{"compound": "ScTi2N2", "space_group": "#71", "system": "one scandium and one titanium atom with their lattice sites swapped, charge: 0", "method": "r²SCAN", "defect formation energy E_form of a closely spaced antisite pair [eV]": 0.40}
{"compound": "211 MAX phase Nb2AlC", "system": "one aluminum and one niobium atom with their lattice sites swapped, charge: 0", "method": "r²SCAN", "defect formation energy E_form of a closely spaced antisite pair [eV]": 2.55}
{"compound": "Zr4NiP", "space_group": "P4/mcc", "system": "Ni and Zr on each other's sites, charge: 0", "method": "r²SCAN", "defect formation energy E_form of a closely spaced antisite pair [eV]": 2.51}
{"compound": "dizirconium silicide", "space_group": "#140", "system": "one silicon and one zirconium atom with their lattice sites swapped, charge: 0", "method": "r²SCAN", "defect formation energy E_form of a closely spaced antisite pair [eV]": 4.31}
{"compound": "BiSb3S6", "space_group": "P21/m", "system": "Bi and Sb on each other's sites, charge: 0", "method": "r2SCAN+rVV10", "defect formation energy E_form of a closely spaced antisite pair [eV]": 0.14}
{"compound": "Pt2Te3", "space_group": "R-3m", "system": "Pt and Te on each other's sites, charge: 0", "method": "r2SCAN+rVV10", "defect formation energy E_form of a closely spaced antisite pair [eV]": 2.49}
{"compound": "Sn3WO6", "space_group": "#15", "system": "one tin and one tungsten atom with their lattice sites swapped, charge: 0", "method": "r2SCAN+rVV10", "remark": "ends as another defect, in which an exchanged atom lies far from the site that it was given", "defect formation energy E_form of a closely spaced antisite pair [eV]": 3.28}
{"compound": "Pd21Ge8", "space_group": "#88", "system": "one germanium and one palladium atom with their lattice sites swapped, charge: 0", "method": "r²SCAN", "defect formation energy E_form of a closely spaced antisite pair [eV]": 1.76}
{"compound": "chromium(II) orthophosphate", "space_group": "#14", "system": "one oxygen and one phosphorus atom with their lattice sites swapped, charge: 0", "method": "r2SCAN+U", "remark": "ends as another defect, in which an exchanged atom lies far from the site that it was given", "defect formation energy E_form of a closely spaced antisite pair [eV]": 9.73}
{"compound": "vanadyl arsenate", "space_group": "#62", "system": "one arsenic and one vanadium atom with their lattice sites swapped, charge: 0", "method": "r²SCAN", "defect formation energy E_form of a closely spaced antisite pair [eV]": 1.36}
{"compound": "Ta3C2", "space_group": "#166", "system": "one carbon and one tantalum atom with their lattice sites swapped, charge: 0", "method": "r²SCAN", "remark": "ends as another defect, in which an exchanged atom lies far from the site that it was given", "defect formation energy E_form of a closely spaced antisite pair [eV]": 12.10}
{"compound": "Fe3Al2Si4", "space_group": "#63", "system": "one aluminum and one silicon atom with their lattice sites swapped, charge: 0", "method": "r²SCAN", "defect formation energy E_form of a closely spaced antisite pair [eV]": 0.39}
{"compound": "Ca4Bi2O9", "space_group": "#165", "system": "one bismuth and one calcium atom with their lattice sites swapped, charge: 0", "method": "r²SCAN", "defect formation energy E_form of a closely spaced antisite pair [eV]": 1.82}
{"compound": "Y3Ag2Al7", "space_group": "#166", "system": "one silver and one aluminum atom with their lattice sites swapped, charge: 0", "method": "r²SCAN", "defect formation energy E_form of a closely spaced antisite pair [eV]": 0.65}
{"compound": "BaBi2Mo4O16", "space_group": "C2/c", "system": "Ba and Bi on each other's sites, charge: 0", "method": "r²SCAN", "defect formation energy E_form of a closely spaced antisite pair [eV]": 1.26}
{"compound": "antiperovskite La3AlN", "space_group": "#221", "system": "one aluminum and one lanthanum atom with their lattice sites swapped, charge: 0", "method": "r2SCAN+rVV10", "defect formation energy E_form of a closely spaced antisite pair [eV]": 3.74}
{"compound": "hafnium(IV) silicate", "space_group": "#141", "system": "one hafnium and one silicon atom with their lattice sites swapped, charge: 0", "method": "r²SCAN", "remark": "ends as another defect, in which an exchanged atom lies far from the site that it was given", "defect formation energy E_form of a closely spaced antisite pair [eV]": 8.00}
{"compound": "CoRu", "space_group": "#51", "system": "one cobalt and one ruthenium atom with their lattice sites swapped, charge: 0", "method": "r²SCAN", "defect formation energy E_form of a closely spaced antisite pair [eV]": -0.10}
{"compound": "Sr3Au2", "space_group": "#148", "system": "one gold and one strontium atom with their lattice sites swapped, charge: 0", "method": "r²SCAN", "defect formation energy E_form of a closely spaced antisite pair [eV]": 1.84}
{"compound": "Ca2CdP2", "space_group": "Cmc21", "system": "Ca and Cd on each other's sites, charge: 0", "method": "r²SCAN", "defect formation energy E_form of a closely spaced antisite pair [eV]": 1.85}
{"compound": "hexagonal YGaO3", "space_group": "#185", "system": "one gallium and one yttrium atom with their lattice sites swapped, charge: 0", "method": "r²SCAN", "defect formation energy E_form of a closely spaced antisite pair [eV]": 1.63}
{"compound": "Ti5Mn4Au", "space_group": "#123", "system": "one gold and one manganese atom with their lattice sites swapped, charge: 0", "method": "r²SCAN", "defect formation energy E_form of a closely spaced antisite pair [eV]": 0.29}
{"compound": "PdCr2Te4", "space_group": "#227", "system": "one chromium and one palladium atom with their lattice sites swapped, charge: 0", "method": "r2SCAN+rVV10", "defect formation energy E_form of a closely spaced antisite pair [eV]": -0.03}
{"compound": "HfAs2", "space_group": "Pnma", "system": "As and Hf on each other's sites, charge: 0", "method": "r²SCAN", "defect formation energy E_form of a closely spaced antisite pair [eV]": 3.22}